Simulation summary

α-quartz SiO2 [P3221], Au on Si's site, charge -2, spin 1/2, about C1 symmetry, nucleus: O with 2 Si at 1.59 to 1.64 Å, 4.73 Å from the atom with the most spin by HSE06 => isotropic ¹⁷O hyperfine coupling a -7.06 MHz, axial ¹⁷O hyperfine coupling b (A∥ = a + 2b) -0.98 MHz, quadrupole coupling eQVzz/h of ¹⁷O -5.31 MHz, field-gradient asymmetry η 0.24, net spin on the atom (in its Voronoi cell) 0.006 electrons, net s spin on the atom (in its PAW sphere) 0.001 electrons
Hf in place of one Ti atom 1.3 Å below the Al-terminated γ-TiAl(110) surface, indices of the four-atom cell by RPBE on rescaled rev-vdW-DF2 geometries (remark: the same calculation in rev-vdW-DF2 missed its lab check on pure metals) => substitution energy (Hf taken from solid Hf, Ti returned to solid Ti) 0.13 eV, segregation energy (from the like site 4.2 Å deep, negative if this site is favored) -0.11 eV